Simulation summary

Formula & Symmetry & Case & experimental value & Theory & Remark & Result \\
\hline
regular O atom near the interface of amorphous SiO2 on β-Ga2O3(-201) & - & 5.8 Å into the amorphous SiO2 from interface 2, total charge +1, reaction: among the atoms of O-H, a step that breaks O-H and forms O-H & - & DFT (r2SCAN) & one path at one site in one model; a more direct path may be much lower; not checked against measurements & E$_a$,fwd 1.61 eV; reverse reaction barrier 1.30 eV \\
amorphous InGaZnO4 (cooled at 3 K/ps) & - & O atom (bonded to 2 In and 2 Ga; 3.16 Å from the defect) at interstitial H (charge -1; as a hydroxyl; nearest metals Ga at 2.4 Å, Ga at 2.5 Å, Zn at 2.5 Å, Ga at 2.6 Å and In at 2.7 Å) & - & DFT (r2SCAN) & such values missed their lab check; a learned potential made the glass; metals trap two of the electrons, and in HSE06 such forms are almost never as stable as charge +1; includes a lasting rearrangement of the glass & ¹⁷O QCC (C_Q) 3.49 MHz; asymmetry η$_Q$ of the quadrupole coupling tensor 0.83 \\
adsorbed HfBr$_4$ on bare Ru(0001) & - & undissociated, 0.99 molecules/nm² & - & vdW-DF2 & - & min. d(Hf–Ru), adsorbate Hf to surface Ru 2.65 angstrom \\
bare NiSi(010), in the setting Pnma, whose b is the shortest axis & - & surface Si atom (bonded to 4 Ni, and to Ga of the adsorbate; 0.1 Å above the adsorbate-free surface's top heavy atom) beside reacted GaMe3 (split into CH3Ga (on Ni and Si) and 2 × CH3 (on Si)), coverage 0.89 per nm² & - & RPBE ΔSCF on r2SCAN+rVV10 geometries & its lab check passed, but had no case like this; the thin slab distorts; the surface is metastable, as it has a lower form; other products may be lower & Si 2p3/2 BE (vs. E$_F$, one-point calibration to experiment) 99.09 eV; Si 2p3/2 core-level shift with respect to the substrate line -0.59 eV \\
α-cristobalite SiO2(101) with 4.9 NH2 per nm² & - & band of the scissor of NH2 bonded to Si (4 modes per cell) at the reacting site after the step N-H* + HfCl4 → N-HfCl3* + HCl, 1.6 nm² cell & - & rev-vdW-DF2 & not checked against measurements; one of several forms of this termination; the product may have lower forms & IR intensity per cell from the dynamic dipole normal to the surface 94 km/mol \\
gas-phase dissociative electron attachment e⁻ + Te(tBu)F → Te(tBu) + F⁻ & - & - & - & ωB97M-V//ωB97X-D3(BJ) & not checked against measurements & 0 K thermochemical limit for the reaction 0.28 eV \\
CH$_2$CHCHO adsorbate on Cu(111) & - & - & - & r2SCAN+rVV10//rev-vdW-DF2 & the same calculation in rev-vdW-DF2 missed its lab check & ΔE$_{ads}$ (negative for stable adsorption) -1.31 eV; formation energy relative to CH$_4$(g), H$_2$O(g) and H$_2$(g) 3.85 eV \\
reactant complex of the gas-phase protolysis Cu(iPr-amd) + HCl → CuCl + HiPr-amd & - & singlet; HiPr-amd: N,N'-diisopropylacetamidine, iPr-amd: N,N'-diisopropylacetamidinate & - & ωB97X-D3(BJ) & - & entropy change from the isolated reactants at 298 K and 1 bar -125.9 J/(mol K); Hirshfeld partial charge summed over the first reactant's atoms -0.15 e \\
Ti–Br pair (neutral atoms, isolated) & - & lowest electronic state found, classical scattering, repulsive part of the potential, vs. center-of-mass energy & - & scalar-relativistic Hartree-Fock & not checked against measurements & transport cross section at 100 eV 4.16 Å²; transport cross section at 300 eV 2.47 Å²; transport cross section at 1000 eV 1.22 Å²; transport cross section at 3000 eV 0.596 Å² \\
gas-phase dissociation Pd(allyl)(NH2)⁺ → Pd(NH2)⁺ + allyl & - & - & - & ωB97M-V//ωB97X-D3(BJ) & not checked against measurements; unsure, as CCSD(T) disagrees & dissociation energy at 0 K 2.91 eV \\
rutile-phase TiO$_2$ containing 2 In in place of Ti and 1 vacant O site per 12 formula units & - & lowest-energy configuration found, zero stress, space group Pm, axes of the ideal rutile cell with a ≤ b & - & DFT (LDA) & the same calculation in r2SCAN+rVV10 missed its lab check; the rutile cell can't hold a distortion that may lower it; the cell is polar, so this may be a frozen ferroelectric's response; undoped rutile TiO2 comes out much too soft & frequency of the a-polarised soft phonon 213 1/cm; soft-mode frequency along the b axis 213 1/cm; soft-mode frequency (E ∥ c) 65 1/cm; ratio of the soft-mode dielectric strength to the ionic permittivity along a 0.36; fractional soft-mode contribution to ε$_{ion}$ along b 0.36; relative contribution of the soft mode to the lattice dielectric constant along c 0.55 \\
(110) face of bare molybdenum & - & ordered monolayer of the carboxylic acid C12H24O2 (R-COOH → RCOO* + ½ H2, R = undecyl), coverage 4.09 molecules nm⁻², 2 per surface cell & - & r2SCAN+rVV10 on rev-vdW-DF2 geometries & not checked against measurements & work function Φ of the uncoated substrate 4.77 eV \\
wurtzite GaN containing 4.17 at.% boron relative to total cations & - & (0001) film, ε$_{xx}$ = ε$_{yy}$ = +1%, single SQS cell (Ga$_{46}$B$_2$N$_{48}$), lowest unconstrained switching pathway found, 48 f.u. switched & - & r2SCAN+rVV10 & - & transition-state cell volume normalized per cation site 22.79 Å3; (c/a)_TS 1.634; computed energy band gap (at the transition state) 2.2 eV \\
3-hexyne adsorbed on hydroxylated monoclinic HfO2(-111), with 2.3 terminal OH and 2.3 bridging OH per nm² & - & coverage 0.76 per nm², intact & - & r2SCAN+rVV10 & - & surface deformation energy 0.10 eV; adsorbate preparation energy 0.05 eV; ΔE$_{int}$ of the deformed adsorbate and slab -1.09 eV; nonlocal vdW term of the adsorption energy -0.48 eV \\
gaseous GaH3(thf) & - & name: trihydrido(tetrahydrofuran)gallium & - & r2SCAN-D4//ωB97X-D3(BJ) & not checked against measurements; the ion is at best metastable; a dipole-bound anion wouldn't show in this basis & electron affinity (adiabatic, anion in loosely held pieces) -0.02 eV \\
anosovite-type Ta$_3$N$_5$ & - & gallium-for-tantalum substitution (GaTa), occupying 8f with 6 N neighbours at an average 2.09 Å & - & DFT (r2SCAN) & this charge state isn't settled & Ga site-projected magnetic moment inside the PAW augmentation sphere, defect charge +1 0.00 Bohr magnetons \\
gaseous InMe(OH)2 & - & name: dihydroxo(methyl)indium & - & binary-encounter-Bethe (BEB) theory on Hartree-Fock orbitals with an ωB97M-V threshold & not checked against measurements & total electron impact ionisation cross-section at 12 eV 0.151 Å²; total electron impact ionisation cross-section at 15 eV 0.916 Å²; total electron impact ionisation cross-section at 20 eV 2.93 Å²; total electron impact ionisation cross-section at 30 eV 5.97 Å²; total electron impact ionisation cross-section at 50 eV 9.02 Å²; total electron impact ionisation cross-section at 70 eV 10.0 Å² \\
a-Ga-Zn-O (cation ratio Ga:Zn = 1:2) & - & O atom (bonded to 1 Ga and 2 Zn at 1.85 to 1.98 Å), pristine, quenched model 2 & - & r2SCAN with semicore states & such values missed their lab check; a learned potential made the glass & ¹⁷O QCC (C_Q) 4.84 MHz \\
splitting of CH$_3$C(C)CH* into co-products CH$_3$CC* and CH* on the (111) face of nickel & - & - & - & RPBE//rev-vdW-DF2 & not checked against measurements & energy of reaction with all species adsorbed separately 0.04 eV \\
cubic Zr-In compound Zr$_3$In & Pm$\bar{3}$m, No. 221 & - & a = 4.46 Å (L1_2) & DFT-PBEsol & - & length of lattice vector a 4.410 angstrom \\
loss of I from Al(CH$_3$CH(CH$_2$)CH$_3$)2I* to form Al(CH$_3$CH(CH$_2$)CH$_3$)2* + I* on the Al$_3$Sc(111) facet with a mixed aluminum–scandium top layer & - & - & - & optB88-vdW//rev-vdW-DF2 & this method puts whole depositions too far uphill; an adsorbate has partly split & energy of reaction with all species adsorbed separately -0.21 eV \\
first transition state in the aqueous cleavage of the Zr-O bond of Zr(OH)3-OSi(OH)3 (a cluster model of a silicate of Zr) by F⁻ & - & 3 further explicit waters, etchant at 1 mol/L, a path on which the metal first binds the new group; at this point: Zr-F forms & - & B3LYP-D4/C-PCM & - & Zr(central)–O(leaving) bond length 2.014 angstrom; absolute value of the imaginary frequency 101 1/cm; zirconium–fluorine separation along the forming bond 3.094 angstrom; attack angle relative to the bond to the leaving group 74 deg \\
AlN (wurtzite), Zn content 8.33% and Hf content 8.33% of cation sites & - & (0001) thin film under -3% biaxial strain, one quasirandom Al$_{40}$Zn$_4$Hf$_4$N$_{48}$ supercell & - & r2SCAN+rVV10 & not checked against measurements & static k value perpendicular to the c-axis at fixed strain 8.22; ε$_∥$(0) for E ∥ c at fixed strain 10.46 \\
the gas-phase reaction Al(CH3CH(CH2)CH3)2(CH3O) → Al(CH3CH(CH2)CH3)(CH3O) + CH3CH(CH2)CH3 & - & - & - & r2SCAN+rVV10//PBE0-D3(BJ) & not checked against measurements & molar reaction enthalpy at 298 K 297.9 kJ mol⁻¹ \\